DFT results

## gaseous SbH2(SiMe3), name: dihydrido(trimethylsilyl)antimony
CCSD(T)//ωB97X-D3(BJ) results
remark: not checked against measurements; the ion is at best metastable
AEA: -0.44 eV
anion vertical electron detachment energy (VEDE): 0.83 eV

## gaseous YBr(NH2), name: amidobromoyttrium
ωB97M-V//ωB97X-D3(BJ) results
remark: not checked against measurements
AEA: 1.16 eV

## gaseous TiCl2(O2CH), name: dichloro(formato)titanium
ωB97M-V//ωB97X-D3(BJ) results
remark: not checked against measurements
AEA: 1.67 eV

## gaseous SiH2(NMe3), name: dihydrido(trimethylamine)silicon
CCSD(T)//ωB97X-D3(BJ) results
remark: not checked against measurements; the ion is at best metastable; a dipole-bound anion wouldn't show in this basis
adiabatic electron affinity (anion is a weakly bound complex of fragments): -0.17 eV